Computed values

CePdAs (space group P63/mmc) | DFT (r2SCAN) | resistivity × MFP, worst axis: 264 ×10⁻¹⁶ Ω m² | spin polarization of the current: -14 %
Ba3Sr3AgIn2 (space group P-62m) | DFT (r2SCAN) | resistivity × MFP, worst axis: 67.0 ×10⁻¹⁶ Ω m² | spin polarization of the current: -11 %
silver manganese titanium sulfide Ag₃Mn₃TiS₈ (space group R3̄m) | DFT (r2SCAN) | resistivity × MFP, worst axis: 64.8 ×10⁻¹⁶ Ω m² | spin polarization of the current: 100 %
TiTa6Ru5 (space group Cmmm) | DFT (r2SCAN) | resistivity × MFP, worst axis: 21.8 ×10⁻¹⁶ Ω m²